First-principles data

compound	case	functional	remark	²⁷Al principal hyperfine constant Aii (smallest in magnitude) [MHz]	principal ²⁷Al hyperfine coupling of second-largest magnitude [MHz]	largest-magnitude principal value of the ²⁷Al hyperfine tensor [MHz]
wurtzite AlN	complex formed by B replacing Al and B replacing Al, charge +1, spin 1/2, about C1 symmetry, nucleus: Al with 4 N at 1.85 to 1.96 Å, 1.96 Å from the atom with the most spin	DFT-HSE06	the isotropic part lacks core polarization	-21.9	-24.5	-25.3
corundum (Al₂O₃)	complex formed by C replacing O and Zr replacing Al, charge 0, spin 1/2, about C1 symmetry, nucleus: Al with 5 O at 1.83 to 2.07 Å and 1 C at 1.94 Å, 1.94 Å from the atom with the most spin	DFT-HSE06	the isotropic part lacks core polarization	-22.6	-29.4	-29.8